Crystal	System	Theory	Remark	E_⊥ in the film (normal to the film plane, negative if opposing P) [MV/cm]
a shorted capacitor of polar (Pca21) Hf0.5Zr0.5O2 (001) between Ti-ended TiN(111) electrodes	8 cation planes thick, ordered alloy, rock-salt TiN strained to fit the film, abrupt single-domain model, polarization counted from cubic fluorite, with Zr in place of all the outermost cations at its top interface, polarized toward the top interface	RPBE on r2SCAN+rVV10 geometries	not checked against measurements	-2.4
shorted capacitor of wurtzite Al0.67Sc0.33N (0001) on Al(111) and under Ru(0001)	8 cation planes thick, ordered alloy with zigzag chains of the rarer cation, fcc Al and hcp Ru strained to fit the film, abrupt single-domain model, polarized toward the top interface	RPBE on r2SCAN+rVV10 geometries	not checked against measurements; an electrode reconstructed	3.9
polar orthorhombic Hf0.5Zr0.5O2(001) thin film (space group Pca2_1) with silicon-terminated CoSi2(001) top and bottom electrodes shorted together	8 cation planes thick, ordered alloy, fluorite-type CoSi2 strained to fit the film, abrupt single-domain model, polarization counted from cubic fluorite, with 1/2 O removed and 1/2 N added for each outermost cation at its top interface, polarized toward the top interface	PBEsol on r2SCAN+rVV10 geometries	not checked against measurements; the electrode is strained by up to 5.1%	2.4
W/o-Hf0.5Zr0.5O2/W stack in short circuit ((001)-oriented Pca2_1 film, (111)-oriented metal)	8 cation layers, ordered cation arrangement, mismatch taken up by straining the bcc W, abrupt interfaces, no domain walls, P = 0 taken at cubic fluorite	r2SCAN+rVV10	not checked against measurements; the electrode is strained by up to 6.7%	5.2
wurtzite Al0.67Sc0.33N(0001) capacitor with short-circuited Mo(110) electrodes	8 cation planes thick, ordered alloy with zigzag chains of the rarer cation, bcc Mo strained to fit the film, abrupt single-domain model, with Sc in place of all the outermost cations at its top interface, polarized away from the top interface	PBEsol on r2SCAN+rVV10 geometries	not checked against measurements; carriers spilled into the film in r2SCAN+rVV10, so barriers and fields reflect a pinned band edge, not the interface	10.3
a shorted capacitor of wurtzite GaN (0001) between MoO2-ended SrMoO3(001) electrodes	8 cation planes thick, cubic perovskite SrMoO3 strained to fit the film, abrupt single-domain model	PBEsol on r2SCAN+rVV10 geometries	not checked against measurements; a band edge is near the Fermi level in r2SCAN+rVV10, so carriers may spill into the film	-6.0
polar orthorhombic Hf0.5Zr0.5O2(111) thin film (space group Pca2_1) with iridium (111) top and bottom electrodes shorted together	6 cation planes thick, ordered alloy, fcc Ir strained to fit the film, abrupt single-domain model, polarization counted from cubic fluorite, with 1 O removed for each outermost cation at its top interface, polarized away from the top interface	r2SCAN+rVV10	not checked against measurements	3.9
wurtzite-structured Zn0.67Mg0.33O(0001) thin film with zirconium (0001) top and bottom electrodes shorted together	8 cation layers thick, ordered alloy with zigzag minority-cation chains, hcp Zr strained to match the film, single domain	RPBE on r2SCAN+rVV10 geometries	not checked against measurements; an interface reacted; carriers spilled into the film in r2SCAN+rVV10, so barriers and fields reflect a pinned band edge, not the interface	4.6
a shorted capacitor of tetragonal (P4mm) BaTiO3 (001) between Pd(001) electrodes	17 cation planes thick, ending in TiO2, fcc Pd strained to fit the film, abrupt single-domain model	PBEsol in Quantum ESPRESSO on r2SCAN+rVV10 geometries	not checked against measurements; carriers spilled into the film in r2SCAN+rVV10, so barriers and fields reflect a pinned band edge, not the interface	-1.8
shorted W(110)/w-Al0.67Sc0.33N(0001)/Al(111) stack, listed bottom/film/top	8 cation planes thick, ordered alloy with zigzag chains of the rarer cation, bcc W and fcc Al strained to fit the film, abrupt single-domain model, polarized away from the top interface	TASK on r2SCAN+rVV10 geometries	not checked against measurements; an electrode reconstructed	3.1
a shorted capacitor of tetragonal (P4mm) BaTiO3 (001) between Fe(001) electrodes	16 cation planes thick, ending in TiO2 below and BaO above, bcc Fe strained to fit the film, abrupt single-domain model, polarized away from the top interface, reached by spontaneous reversal from the opposite polarity	LDA on r2SCAN+rVV10 geometries	not checked against measurements; carriers spilled into the film in r2SCAN+rVV10, so barriers and fields reflect a pinned band edge, not the interface	-0.1
a shorted capacitor of wurtzite AlN (0001) between Ru(0001) electrodes	8 cation planes thick, hcp Ru strained to fit the film, abrupt single-domain model, with 1/3 H added for each outermost cation at its top interface, polarized toward the top interface	RPBE on r2SCAN+rVV10 geometries	not checked against measurements	0.8
ferroelectric Pca2_1 Hf0.5Zr0.5O2(001) film sandwiched between Ta-terminated TaN(111) electrodes under short-circuit conditions	8 cation planes thick, ordered alloy, rock-salt TaN strained to fit the film, abrupt single-domain model, polarization counted from cubic fluorite, with 1 O added for each outermost cation at its top interface, polarized away from the top interface	LDA on r2SCAN+rVV10 geometries	not checked against measurements	4.6
a shorted capacitor of wurtzite Al0.67Sc0.33N (0001) between Pt(111) electrodes	8 cation planes thick, ordered alloy with zigzag chains of the rarer cation, fcc Pt strained to fit the film, single domain, with 1/3 F added for each outermost cation at its top interface, polarized away from the top interface	PBEsol on r2SCAN+rVV10 geometries	not checked against measurements; an interface reacted	0.6
shorted capacitor of wurtzite AlN (0001) on Pt(111) and under Ti-ended TiN(111)	8 cation planes thick, fcc Pt and rock-salt TiN strained to fit the film, abrupt single-domain model, polarized toward the top interface	r2SCAN+rVV10	not checked against measurements; an electrode reconstructed	-5.1
short-circuited ZrB2/wz-Zn0.67Mg0.33O/ZrB2 heterostructure (B-terminated electrodes, all layers (0001)-oriented)	single-domain ordered alloy film of 8 cation planes, less abundant cation in zigzag chains, atomically sharp contacts to AlB2-type ZrB2 strained to the film	LDA on r2SCAN+rVV10 geometries	not checked against measurements; carriers spilled into the film in r2SCAN+rVV10, so barriers and fields reflect a pinned band edge, not the interface	10.5
(001)-oriented ferroelectric KNbO3 film (P4mm) sandwiched between short-circuited ruthenium-terminated RuAl(001) electrodes	16-cation-plane film, NbO2-terminated at the bottom and KO-terminated at the top, RuAl (CsCl type) strained to the film in-plane lattice, sharp interfaces, single domain, polarization up, toward the top electrode	TASK on r2SCAN+rVV10 geometries	not checked against measurements; the electrode is strained by up to 5.8%; sensitive to the k-mesh; carriers spilled into the film in r2SCAN+rVV10, so barriers and fields reflect a pinned band edge, not the interface	-3.1
Mo/o-HfO2/Mo stack in short circuit ((001)-oriented Pca2_1 film, (110)-oriented metal)	8 cation planes thick, bcc Mo strained to fit the film, abrupt single-domain model, polarization counted from cubic fluorite, with 1/2 O added for each outermost cation at its top interface, polarized away from the top interface	LDA on r2SCAN+rVV10 geometries	not checked against measurements	3.4
Ru/o-Hf0.5Zr0.5O2/Ru stack in short circuit ((111)-oriented Pca2_1 film, (0001)-oriented metal)	6 cation planes thick, ordered alloy, hcp Ru strained to the oxide's in-plane lattice, abrupt single-domain model, P relative to fluorite (cubic), top Ru electrode with its interface plane replaced by Pt, P away from the top interface	PBEsol on r2SCAN+rVV10 geometries	not checked against measurements	-1.8
ferroelectric t-BaTiO3(001) (P4mm) between (001)-oriented vanadium plates with no voltage across them	17 cation planes thick, ending in BaO, bcc V strained to fit the film, started as one domain, polarity named as it started	PBEsol on r2SCAN+rVV10 geometries	not checked against measurements; the electrode is strained by up to 5.9%; the film split into two opposed domains, so its polarization and field are only means; carriers spilled into the film in r2SCAN+rVV10, so barriers and fields reflect a pinned band edge, not the interface; rough, as the potential in the film isn't linear	-0.1
Ru/o-HfO2/Ru stack in short circuit ((111)-oriented Pca2_1 film, (0001)-oriented metal)	6 cation planes thick, hcp Ru strained to fit the film, abrupt single-domain model, polarization counted from cubic fluorite, with 1/2 N added for each outermost cation at its top interface, polarized toward the top interface	TASK on r2SCAN+rVV10 geometries	not checked against measurements	2.6
polar orthorhombic Hf0.5Zr0.5O2(111) thin film (space group Pca2_1) with platinum (111) top and bottom electrodes shorted together	6 cation planes thick, ordered alloy, fcc Pt strained to fit the film, abrupt single-domain model, polarization counted from cubic fluorite, with 1 O removed for each outermost cation at its top interface, polarized toward the top interface	TASK on r2SCAN+rVV10 geometries	not checked against measurements; an electrode reconstructed; the film became polar in the plane at an interface	-7.9